Crystal & Space group & Case & Method & Remark & Classical thermal barrier for electron capture from the 1D configuration-coordinate model, starting charge state 0 [eV] \\
\hline
monoclinic HfO2 & P21/c & Au on Hf's site, net spin 1 μB at charge 0 and 0 μB at charge -1 & HSE06 & one charge is never the lowest (negative U); such barriers missed their lab check, and real ones can be far lower & 1.58 \\